{"formula": "Ge7Si", "sg": "Cmm2", "case": "+2% biaxial strain in the (001) plane, other dimensions held", "xc": "r²SCAN", "average nearest-neighbor distance ⟨d_NN⟩ [Å]": 2.446, "minimum first-shell distance around Ge [Å]": 2.414, "longest Ge–X distance (X = first-shell neighbor) [Å]": 2.518}
{"formula": "vanadium diselenide", "case": "two-dimensional crystal, -1% biaxial strain in its plane", "xc": "PBE", "average nearest-neighbor distance ⟨d_NN⟩ [Å]": 2.497, "thickness d from the bottommost to the topmost atom [Å]": 3.218, "minimum first-shell distance around V [Å]": 2.497, "longest V–X distance (X = first-shell neighbor) [Å]": 2.497}
{"formula": "CdI2-type hafnium disulfide", "case": "-1.5% biaxial strain in the (0001) plane, other dimensions held", "xc": "PBE+D3(BJ)", "average nearest-neighbor distance ⟨d_NN⟩ [Å]": 2.524, "minimum first-shell distance around S [Å]": 2.524, "longest S–X distance (X = first-shell neighbor) [Å]": 2.524}
{"formula": "ordered Ga0.4Al0.6N", "sg": "R3m, rhombohedral", "case": "+3% shear strain between [11-20] and [1-100]", "xc": "PBEsol", "average nearest-neighbor distance ⟨d_NN⟩ [Å]": 1.898, "minimum first-shell distance around Al [Å]": 1.887, "longest Al–X distance (X = first-shell neighbor) [Å]": 1.919}
{"formula": "RuMnCl6", "case": "two-dimensional crystal", "xc": "PBEsol", "remark": "doubtful", "average nearest-neighbor distance ⟨d_NN⟩ [Å]": 2.332, "thickness d from the bottommost to the topmost atom [Å]": 2.623, "unit-cell parameter a [Å]": 5.978, "mean Mn-site bond distance (CN = 6) [Å]": 2.355}
{"formula": "ordered Hg0.5Zn0.5Se", "sg": "R3m, rhombohedral", "case": "+2.4% biaxial strain in the (11-20) plane, other dimensions held", "xc": "PBE", "average nearest-neighbor distance ⟨d_NN⟩ [Å]": 2.579, "minimum first-shell distance around Hg [Å]": 2.708, "longest Hg–X distance (X = first-shell neighbor) [Å]": 2.732}
{"formula": "NiAu", "sg": "R-3m, rhombohedral", "case": "-3% biaxial strain in the (0001) plane, other dimensions held", "xc": "PBE", "average nearest-neighbor distance ⟨d_NN⟩ [Å]": 2.660, "minimum first-shell distance around Ni [Å]": 2.660, "longest Ni–X distance (X = first-shell neighbor) [Å]": 2.725}
{"formula": "Ge3Si3P4As2", "case": "two-dimensional crystal, +4% biaxial strain in its plane", "xc": "PBEsol", "average nearest-neighbor distance ⟨d_NN⟩ [Å]": 2.350, "thickness d from the bottommost to the topmost atom [Å]": 4.821, "minimum first-shell distance around Si [Å]": 2.283, "longest Si–X distance (X = first-shell neighbor) [Å]": 2.491}
{"formula": "ZrNbRu2Si2", "sg": "Pm, monoclinic", "case": "+2% uniaxial strain along [100], other dimensions held", "xc": "PBE", "average nearest-neighbor distance ⟨d_NN⟩ [Å]": 2.565, "minimum first-shell distance around Nb [Å]": 2.669, "longest Nb–X distance (X = first-shell neighbor) [Å]": 3.523}
{"formula": "CdZnGa4O8", "sg": "F-43m", "case": "on the lattice of CdZnAl4O8", "xc": "PBEsol", "average nearest-neighbor distance ⟨d_NN⟩ [Å]": 1.944, "mean Ga-site bond distance (CN = 6) [Å]": 1.956}
{"formula": "Si2SbAsTe5", "sg": "P3m1, trigonal", "case": "on the lattice of Ge2SbAsTe5", "xc": "rev-vdW-DF2", "average nearest-neighbor distance ⟨d_NN⟩ [Å]": 2.935, "mean Si-site bond distance (CN = 6) [Å]": 2.938}
{"formula": "SnGaSbTe4", "case": "two-dimensional crystal", "xc": "LDA", "average nearest-neighbor distance ⟨d_NN⟩ [Å]": 2.918, "thickness d from the bottommost to the topmost atom [Å]": 10.55, "unit-cell parameter a [Å]": 4.153, "mean Ga-site bond distance (CN = 6) [Å]": 2.870}
{"formula": "orthorhombic silver(II) fluoride", "case": "+3% biaxial strain in the (001) plane, other dimensions held", "xc": "r²SCAN+D3(BJ)", "average nearest-neighbor distance ⟨d_NN⟩ [Å]": 2.095, "minimum first-shell distance around Ag [Å]": 2.095, "longest Ag–X distance (X = first-shell neighbor) [Å]": 2.108}
{"formula": "PbZnSSe", "sg": "Amm2, orthorhombic", "case": "on the lattice of PbSnSSe", "xc": "rev-vdW-DF2", "average nearest-neighbor distance ⟨d_NN⟩ [Å]": 2.593, "mean Zn-site bond distance (CN = 5) [Å]": 2.894}
{"formula": "ordered In0.75Ga0.25Te0.25Se0.75", "sg": "P3m1, trigonal", "case": "+2% uniaxial strain along [0001], other dimensions held", "xc": "PBE+D3(BJ)", "average nearest-neighbor distance ⟨d_NN⟩ [Å]": 2.659, "minimum first-shell distance around Ga [Å]": 2.630, "longest Ga–X distance (X = first-shell neighbor) [Å]": 2.676}
{"formula": "HfZrTiN3", "sg": "P3m1, trigonal", "case": "+1% uniaxial strain along [0001], other dimensions held", "xc": "PBE", "average nearest-neighbor distance ⟨d_NN⟩ [Å]": 2.219, "minimum first-shell distance around N [Å]": 2.168, "longest N–X distance (X = first-shell neighbor) [Å]": 2.318}
{"formula": "Al2NP", "sg": "P3m1, trigonal", "case": "-2.25% biaxial strain in the (10-10) plane, other dimensions held", "xc": "PBE", "average nearest-neighbor distance ⟨d_NN⟩ [Å]": 2.008, "minimum first-shell distance around Al [Å]": 1.885, "longest Al–X distance (X = first-shell neighbor) [Å]": 2.062}
{"formula": "Pd2CoNi", "sg": "P-6m2", "case": "on the lattice of Fe2CoNi", "xc": "PBEsol", "average nearest-neighbor distance ⟨d_NN⟩ [Å]": 2.454, "mean Pd-site bond distance (CN = 12) [Å]": 2.464}
{"formula": "ScGa2AlO6", "sg": "R3", "case": "on the lattice of ScIn2AlO6", "xc": "PBEsol", "average nearest-neighbor distance ⟨d_NN⟩ [Å]": 2.003, "mean Ga-site bond distance (CN = 6) [Å]": 2.113}
{"formula": "AuAlNCl", "sg": "R3m, rhombohedral", "case": "on the lattice of AgAlNCl", "xc": "PBE+D3(BJ)", "average nearest-neighbor distance ⟨d_NN⟩ [Å]": 2.086, "mean Au-site bond distance (CN = 3) [Å]": 2.200}
{"formula": "MoFeP", "sg": "Pnma, orthorhombic", "case": "+1.5% uniaxial strain along [001], other dimensions held", "xc": "PBEsol", "average nearest-neighbor distance ⟨d_NN⟩ [Å]": 2.281, "minimum first-shell distance around P [Å]": 2.202, "longest P–X distance (X = first-shell neighbor) [Å]": 2.582}
{"formula": "RuPtGeSi", "sg": "P21, monoclinic", "case": "+3% biaxial strain in the (010) plane, other dimensions held", "xc": "PBE", "average nearest-neighbor distance ⟨d_NN⟩ [Å]": 2.555, "minimum first-shell distance around Ge [Å]": 2.601, "longest Ge–X distance (X = first-shell neighbor) [Å]": 3.276}
{"formula": "Ba3Ga3Si2NbO14", "sg": "P321", "case": "+3.6% shear strain between [1-100] and [0001]", "xc": "PBEsol", "average nearest-neighbor distance ⟨d_NN⟩ [Å]": 1.858, "minimum first-shell distance around Si [Å]": 1.606, "longest Si–X distance (X = first-shell neighbor) [Å]": 1.660}
{"formula": "MgSnAs2", "sg": "Ima2, orthorhombic", "case": "on the lattice of MgSnSb2", "xc": "PBE", "average nearest-neighbor distance ⟨d_NN⟩ [Å]": 2.809, "mean first-shell distance ⟨R⟩ for the As site [Å]": 3.250}
{"formula": "HfPbTe2Se2", "case": "two-dimensional crystal", "xc": "PBE", "average nearest-neighbor distance ⟨d_NN⟩ [Å]": 2.766, "thickness d from the bottommost to the topmost atom [Å]": 3.622, "unit-cell parameter a [Å]": 3.828, "length of lattice vector b [Å]": 7.345, "mean Pb-site bond distance (CN = 6) [Å]": 3.122}
{"formula": "ordered Hf0.5Zr0.5Se2", "case": "two-dimensional crystal, +3% uniaxial strain along a shortest lattice vector, other dimensions held", "xc": "PBEsol", "average nearest-neighbor distance ⟨d_NN⟩ [Å]": 2.662, "thickness d from the bottommost to the topmost atom [Å]": 3.103, "minimum first-shell distance around Hf [Å]": 2.653, "longest Hf–X distance (X = first-shell neighbor) [Å]": 2.680}
{"formula": "SrPbZr2O6", "sg": "Pmm2, orthorhombic", "case": "+1.6% biaxial strain in the (010) plane, other dimensions held", "xc": "PBE", "average nearest-neighbor distance ⟨d_NN⟩ [Å]": 2.159, "minimum first-shell distance around O [Å]": 1.978, "longest O–X distance (X = first-shell neighbor) [Å]": 2.144}
{"formula": "vanadium(III) oxybromide", "case": "two-dimensional crystal", "xc": "PBEsol", "average nearest-neighbor distance ⟨d_NN⟩ [Å]": 2.131, "thickness d from the bottommost to the topmost atom [Å]": 5.242, "unit-cell parameter a [Å]": 3.364, "length of lattice vector b [Å]": 3.836, "mean V-site bond distance (CN = 4) [Å]": 2.013}
{"formula": "MgNb3", "sg": "Pm-3n", "case": "+2% biaxial strain in the (001) plane, other dimensions held", "xc": "PBEsol", "average nearest-neighbor distance ⟨d_NN⟩ [Å]": 2.679, "minimum first-shell distance around Nb [Å]": 2.574, "longest Nb–X distance (X = first-shell neighbor) [Å]": 3.273}
{"formula": "W3S4Se2", "case": "two-dimensional crystal, +1.2% biaxial strain in its plane", "xc": "r²SCAN", "average nearest-neighbor distance ⟨d_NN⟩ [Å]": 2.444, "thickness d from the bottommost to the topmost atom [Å]": 3.260, "minimum first-shell distance around W [Å]": 2.406, "longest W–X distance (X = first-shell neighbor) [Å]": 2.543}
{"formula": "Ag3Cu3Sn2", "sg": "Pm, monoclinic", "case": "+1.5% biaxial strain in the (001) plane, other dimensions held", "xc": "PBEsol", "average nearest-neighbor distance ⟨d_NN⟩ [Å]": 2.701, "minimum first-shell distance around Sn [Å]": 2.705, "longest Sn–X distance (X = first-shell neighbor) [Å]": 3.278}
{"formula": "ZrPtSi", "sg": "F-43m, cubic", "case": "-1.5% biaxial strain in the (001) plane, other dimensions held", "xc": "PBE", "average nearest-neighbor distance ⟨d_NN⟩ [Å]": 2.626, "minimum first-shell distance around Si [Å]": 2.626, "longest Si–X distance (X = first-shell neighbor) [Å]": 2.626}